First-principles data

When SrHfO3 (Pm-3m) is measured, the band gap is 6.1 eV (cubic perovskite). Calculations on cubic SrHfO3 (Pm-3m) (started as Pmmm) with TASK yield a calculated band gap of 5.21 eV.

Calculations on BaSbH (P1, no. 1) (+3% equibiaxial strain in (010), other strain components zero) with SevenNet-0 (machine-learned potential) yield an energy relative to the unstrained cell of 9.092 meV/atom and a mean in-plane stress, positive in tension of 1.499 GPa.

With r2SCAN meta-GGA, we obtain for TaMoRuCo4Rh (Amm2) (-1.5% uniaxial strain along [100]) a density of states within about 0.2 eV of the Fermi level of 0.723 states/eV per atom, an energy relative to the unstrained cell of 4.070 meV/atom and a uniaxial stress, positive in tension of -7.085 GPa.

With DFT (PBEsol), we obtain for Au5CoNi2 (I4/mmm, no. 139) a volume of 14.7 Å³/atom.

Calculations on Cs6H4ClF (C2/m, no. 12) with PET-MAD-S 1.6 (machine-learned potential) (remark: without LO-TO splitting) yield a top optical phonon of 684 cm-1.

Calculations on ZrNbTa2Ge2 (P4mm) with DFT-LDA (remark: doubtful: it includes the strain energy of another functional's geometry) yield an energy of formation of -0.51 eV/atom.

Calculations on SiTe2 (Pa-3, no. 205) (uniaxial strain ε = -1.6% along [111]) with optB86b-vdW yield a calculated band gap of 0.00 eV.

With BEEF-vdW, we obtain for TiAlCu3 (R3m, no. 160) (R3m configuration, 50% heteroatomic pairs) (remark: doubtful: it includes the strain energy of another functional's geometry) an energy of formation of -0.11 eV/atom.

With DFT (PBEsol), we obtain for Rh5Ni2 (I4/mmm, no. 139) (under 2 GPa) a volume of 12.6 Å³/atom.

With vdW-DF2, we obtain for InGaCl6 (C2, no. 5) a hole mass (harmonic mean over directions) of 2.200 m_e, a shear modulus (Hill average) of 8.43 GPa, a Young's modulus (Hill average) of 21.99 GPa and a Poisson's ratio (Hill average) of 0.304.

With r2SCAN meta-GGA, we obtain for B2SbAs (Cm, no. 8) a volume of 15.9 Å³/atom.

With HSE06 hybrid DFT, we obtain for Mg2SnSiN4 (I-42m, no. 121) a volume of 12.0 Å³/atom.

Calculations on In4GaScSb6 (Pmm2, no. 25) with v2-sregTM yield a hole mass (harmonic mean over directions) of 0.207 m_e.

Calculations on stannite-type Cu2ZnSiTe4 ((110) plane strained biaxially by +1.5%) with r2SCAN meta-GGA yield an energy relative to the unstrained cell of 3.970 meV/atom and a mean in-plane stress, positive in tension of 1.611 GPa.

With HSEsol, we obtain for Rb2SrSn2S4 (C2/m, no. 12) a calculated band gap of 1.28 eV.

Calculations on CrWPt6 (P-6m2, no. 187) with HISS yield a net moment of 0.61 μB/atom.

With DFT (PBEsol), we obtain for Li2Au2SeS (C2/m, no. 12) ((010) plane strained biaxially by +1%) an energy relative to the unstrained cell of 0.476 meV/atom and a mean in-plane stress, positive in tension of 0.359 GPa.

Calculations on FeMnNi3 (Cmcm, no. 63) (under 5 GPa) with DFT (PBEsol) (remark: doubtful: it relaxed to a cell whose proportions differ from the given one's by over 8%) yield a net moment of 1.04 μB/atom.

Calculations on In4GaN2As3 (Cm) with PET-OMAD-S (machine-learned potential) yield an energy of formation of 0.00 eV/atom.

Calculations on SnCdTeSe (P4/mmm, no. 123) with OFR2 yield a density of states within about 0.2 eV of the Fermi level of 0.169 states/eV per atom and a mean Fermi velocity of 7.622 10⁵ m/s.

With DFT (PBEsol), we obtain for BaGeBr6 (Fm-3m, no. 225) (remark: without LO-TO splitting) a top optical phonon of 204 cm-1.

Calculations on NbNi2Fe (P4/mmm, no. 123) with rVV10 yield a volume of 13.2 Å³/atom.

With HSE06 hybrid DFT, we obtain for InAl2GaAs2Bi2 (Cm, no. 8) (lattice parameters set to InAl2GaAs2Sb2 values) an onset of strong absorption (10 per μm) of 2.050 eV, a reflectance at 589 nm of 37.72 %, a refractive index at 589 nm of 4.113, an extinction coefficient at 589 nm of 0.523, a refractive index at 193 nm of 1.190 and an extinction coefficient at 193 nm of 2.561.

With TASK, we obtain for Rb2UO4 (I4/mmm, no. 139) a calculated smallest direct gap of 2.429 eV.